Computed values

gas-phase electron-impact dissociative ionization e + Ru(CO)3(PF3) → Ru(CO)3⁺ + PF3 + 2e
functional: B2GP-PLYP-D3(BJ)//ωB97X-D3(BJ)
remark: not checked against measurements
thermochemical threshold Eth(0 K): 9.62 eV

one Br atom on free-standing monolayer h-BN with a four-atom hole (one N and its three neighbours) whose 6 rim atoms are replaced by O
functional: r2SCAN+rVV10
remark: not checked against measurements
further energy gain over its best ordinary site (at a site away from the opening, at coarser settings): 0.18 eV

GaAs (F-43m), ordered alloy with Mg on 1 of 8 Ga sites, neutral Ga7MgAs8 cell of symmetry F-43m, in tension along [111], other stresses relaxed
functional: r²SCAN
lateral strain normal to both the tensile axis and [1-10] at 1% elongation: -0.3 %
lateral strain normal to both the tensile axis and [1-10] at 2.5% elongation: -0.6 %
lateral strain normal to both the tensile axis and [1-10] at 5% elongation: -1.2 %
lateral strain normal to both the tensile axis and [1-10] at 7.5% elongation: -1.6 %
lateral strain normal to both the tensile axis and [1-10] at 10% elongation: -1.9 %
lateral strain normal to both the tensile axis and [1-10] at 12.5% elongation: -2.1 %

D019 ZrNi3 (P63/mmc), r2SCAN structure
functional: HSE06
average Fermi velocity: 4.58 ×10⁵ m/s

amorphous gallium-zinc oxide (1:5 Ga:Zn), metal with a share of the trapped electrons at interstitial H (charge -1; with two electrons trapped on metals)
functional: LAK ΔSCF on r2SCAN geometries
remark: not checked against measurements; a learned potential made the glass; without the cell's charged background, about 0.2 eV higher per unit of positive charge; some sites may ionize in a larger cell; most sites include a lasting rearrangement of the glass; most sites are probably less stable than at charge +1
average Zn 2p chemical shift at 12 zinc sites from the mean zinc binding energy in the defect-free film: -0.17 eV
ΔEB(Zn 2p) relative to the Zn average in the defect-free film (minimum of 12 Zn sites): -0.90 eV
highest Zn 2p core-level shift among 12 Zn sites, relative to the mean Zn 2p binding energy of the defect-free film: 0.23 eV
site-averaged Zn 2p CLS in 2-fold oxygen coordination (3 sites, site BE minus mean Zn BE in the defect-free film): 0.20 eV
site-averaged Zn 2p CLS in 3-fold oxygen coordination (9 sites, site BE minus mean Zn BE in the defect-free film): -0.30 eV

a-InGaZnO4 (cooling rate 3 K/ps), H atom (neighbours Zn at 1.62 Å (which has 3 O), Zn at 1.69 Å (4 O); nearest O at 2.44 and 2.44 Å) at interstitial H (charge -1; as H on metal; nearest metals Zn at 1.6 Å, Zn at 1.7 Å, Ga at 2.7 Å, In at 2.9 Å and In at 3.3 Å)
functional: r²SCAN
remark: such values missed their lab check, which had only other elements; a learned potential made the glass; usually not the lowest form at this charge
²H C_Q: 0.048 MHz
quadrupole asymmetry parameter η: 0.86

amorphous indium-zinc oxide (1:3 In:Zn), O atom (bonded to 1 In and 3 Zn; 3.67 Å from the defect) at interstitial H (charge -1; as a hydroxyl; nearest metals In at 2.4 Å, Zn at 2.5 Å, Zn at 2.6 Å, Zn at 2.8 Å and Zn at 2.9 Å)
functional: HSE06 on r2SCAN geometries
remark: such values missed their lab check; a learned potential made the glass; it may ionize in a larger cell; metals trap two of the electrons, and in HSE06 such forms are almost never as stable as charge +1; includes a lasting rearrangement of the glass
¹⁷O quadrupole coupling C_Q (eQV_zz/h): 2.83 MHz

gas-phase ion-pair formation e⁻ + Si(O)MeCl → SiMeCl⁺ + O⁻ + e⁻
functional: CCSD(T)//ωB97X-D3(BJ)
remark: not checked against measurements
thermochemical threshold Eth(0 K): 13.34 eV

w-ZnO with 8.33% Ga and 4.17% compensating vacancies on the cation sublattice, stress-free, one quasi-random Zn42Ga4O48 cell, single domain
functional: LDA
remark: not checked against measurements
stiffness matrix element C11: 198 GPa
stiffness matrix element C12: 119 GPa
stiffness matrix element C13: 105 GPa
stiffness matrix element C33: 208 GPa
stiffness matrix element C44: 37 GPa

Rh(100) with C at the transition state for inward diffusion, 1.7 C atoms/nm², between its most stable site on the surface and that up to 2.15 Å deep
functional: rev-vdW-DF2
largest host-lattice atomic displacement u_max: 0.95 Å
elastic energy of the host crystal: 1.49 eV

Pd solute at the Σ9(114)[1-10] STGB in bcc Mo, substituting on the most compressed Mo site, one solute atom per 0.84 nm²
functional: r²SCAN
remark: this method missed its lab check
energy change on moving the solute from a substitutional site in bulk Mo to the segregation site: -1.10 eV

hydroxylated monoclinic HfO2 (001) facet with 7.6 μ-OH groups per nm², Hf atom (in C6H18HfN3; bonded to 3 N, and to 3 O of the surface) of the adsorbed product of the step O-H* + Hf(NMe2)4 → O-Hf(NMe2)3* + HNMe2, coverage 0.95 per nm²
functional: PBEsol ΔSCF on r2SCAN+rVV10 geometries
remark: its lab check passed, but had no case like this; the product may have lower forms; less sure for a transition metal in a compound
binding energy offset of the hafnium 4f7/2 photoemission peak from the substrate's own peak: -0.78 eV

clean RuAl(110) surface, surface Ru atom (bonded to 6 Al and 4 Ru, and to Al of the adsorbate; level with the adsorbate-free surface's top heavy atom) beside intact adsorbed AlHMe2, coverage 1.00 per nm²
functional: r2SCAN ΔSCF on r2SCAN+rVV10 geometries
remark: its lab check passed, but had no case like this; partly dissociated, with a bond stretched by over 18%; at best metastable, as a reacted form is lower
binding energy offset of the ruthenium 3d5/2 photoemission peak from the substrate's own peak: -0.12 eV
Ru 3d5/2 XPS shift due to initial-state effects, measured from the substrate's own peak: -0.07 eV
Ru 3d5/2 final-state shift vs. the substrate line: -0.05 eV

CH2CN/Cu(111)
functional: r2SCAN+rVV10//rev-vdW-DF2
remark: the same calculation in rev-vdW-DF2 missed its lab check
formation energy E_f with respect to gaseous CH4, NH3 and H2: 3.86 eV

the fourth transition state in the aqueous cleavage of the Si-N bond of Si(NH2)F2-N(SiH3)2 (a cluster model of silicon nitride) by HF, 3 further explicit waters, etchant at 1 mol/L, associative path; at this point: Si-N breaks
functional: ωB97M-V/SMD//B3LYP-D4
Wiberg index of the scissile Si–N bond to the leaving group: 0.14
central Si atomic charge (IAO): 1.97 e
q_IAO(leaving N): -1.16 e

polar orthorhombic (Pca21) HfO2 with La on 12.5% of the cation sites and W on 6.25% of the cation sites, stress-free, one quasi-random Hf26La4W2O64 cell
functional: r2SCAN+rVV10
CN_eff(O): 3.1
average length of bonds to O: 2.118 Å

amorphous indium-gallium oxide (2:1 In:Ga), O vacancy (charge +1; the missing O was bonded to 4 In; nearest metals In at 1.9 Å, In at 2.1 Å, In at 2.3 Å, In at 2.5 Å and Ga at 3.4 Å)
functional: HSE06
remark: not checked against measurements; a learned potential made the glass; it may ionize in a larger cell
energy relative to the average of the two neighboring charge states (positive if this form is never stable): 0.78 eV

bare W(110) versus amorphous Si3N4 with surface densities of 4.3 nm⁻² NH2 and 4.3 nm⁻² NH, initial uptake of tetrakis(dimethylamido)hafnium after the inhibitor (dimethylamino)trimethylsilane (100 Pa; a layer with a one-molecule gap in each cell wherever it stays), precursor at 10 Pa
functional: transition-state theory on optB88-vdW//r2SCAN+rVV10 (no better than guessing on published processes)
remark: r2SCAN+rVV10 missed its lab check on sticking probabilities; first steps on ideal surfaces, not a film's selectivity; one patch of a glass that a learned potential made; the slab has a lower form; this approach missed its lab check on selectivity; uptake on W(110) may be too high
log10 of the ratio of the uptake rate on W(110) to that on Si3N4 at 150 °C: 0.3
log10 of the ratio of the uptake rate on W(110) to that on Si3N4 at 250 °C: 1.9
log10 of the ratio of the uptake rate on W(110) to that on Si3N4 at 350 °C: 3.3

reaction [Cr(H2O)6]³⁺ + C2H6O7P2²⁻ ⇌ [Cr(C2H6O7P2)(H2O)4]⁺ + 2 H2O in aqueous solution, ligand, in any protonation state: 1-hydroxyethane-1,1-diphosphonate
functional: r2SCAN-D4/SMD//B3LYP-D4 with 12 explicit outer waters
remark: the same calculation in ωB97M-V/SMD missed its lab check; the method's mean absolute error on like measurements is 1.9 log units
binding constant expressed as log10 K at 25 °C: 9.3

CoSi2 (Fm-3m), vacancy-mediated migration of Mg, on Si's site, paired with a vacancy of Si
functional: r²SCAN
remark: this method missed its lab check; an upper bound
activation energy for diffusion with a frozen-in vacancy concentration: 1.60 eV

wurtzite Zn0.67Mg0.33O with 2.08% uncompensated vacancies on the oxygen sublattice, stress-free, one quasi-random Zn32Mg16O47 cell, single domain
functional: r²SCAN
remark: not checked against measurements
stiffness matrix element C11: 200 GPa
stiffness matrix element C12: 112 GPa
stiffness matrix element C13: 100 GPa
stiffness matrix element C33: 191 GPa
stiffness matrix element C44: 44 GPa

isolated neutral F–Y atom pair, lowest electronic state found, relative to the separate atoms
functional: scalar-relativistic LDA
remark: not checked against measurements
E_int at R = 0.45 Å: 974.0 eV
E_int at R = 0.5 Å: 726.9 eV
E_int at R = 0.6 Å: 417.8 eV
E_int at R = 0.7 Å: 238.5 eV
E_int at R = 0.8 Å: 136.1 eV
E_int at R = 0.9 Å: 78.42 eV

isolated neutral Ar–As atom pair, lowest electronic state found, spin-unrestricted
functional: scalar-relativistic r2SCAN
⟨S²⟩ at 0.5 Å: 8.75
⟨S²⟩ at 0.6 Å: 3.76
⟨S²⟩ at 0.7 Å: 3.76
⟨S²⟩ at 0.8 Å: 3.76
⟨S²⟩ at 0.9 Å: 0.76
⟨S²⟩ at 1 Å: 0.76

4H-polytype SiC, (000-1) surface with bilayer steps, remaining dangling bonds terminated by H, reaction SiCl2(g) → SiCl2* (addition to dangling bonds; the Si atom bridges the two sites) at two neighbouring atoms of a step's edge (bare Si and bare Si), 2.62 nm² cell
functional: HSE06-D3(BJ)//r2SCAN+rVV10
remark: not checked against measurements; a structure isn't fully relaxed; its electronic state is in doubt
ΔE_rxn from the separated reactants to the product: -3.78 eV